formula & symmetry & theory & lattice constant a [Å] & lattice constant c [Å] & density [g/cm³] & mean distance to the nearest neighbour [Å] & mean distance from Y to its 14 nearest neighbours [Å] \\
\hline
Y2Ag3 & I4/mmm & r²SCAN & 3.664 & 16.64 & 7.457 & 3.038 & 3.302 \\